- C₂₀H₈N₂S₄ [P2₁]: r2SCAN+rVV10 formation energy per atom 0.10 eV/atom
- NbKPSe₅ [C2/m]: r2SCAN+rVV10 shifted to the HSE06 gap RI at 589 nm (vibration direction 33° from a) 2.84, n(589 nm) at 43° from c 2.98, nb(589 nm) 3.26